Computed values

Calculations on YSb3Te6 [P2_1/m, #11] with DFT-r2SCAN yield a V/N of 35 A^3/atom.
Calculations on Ir2Ti2La [I4/mmm, #139] with DFT-r2SCAN yield a V/N of 20 A^3/atom.
Calculations on MgLi2F4 [P4_122, #91] with DFT-r2SCAN yield a V/N of 10 A^3/atom.
With r2SCAN+U, we obtain for BiFe7(PO4)8 [P1] a V/N of 15 A^3/atom.